## Br₁₂FeSc₇ (R3̄)
r2SCAN+rVV10 results
VB1–VB2 splitting in the spin channel of the VBM: 0.00 eV